* defect chalcopyrite mercury gallium selenide: vdW-DF-cx computed bandgap energy 0.87 eV [measured: band gap = 1.95 eV (single crystal, photoelectric measurements)]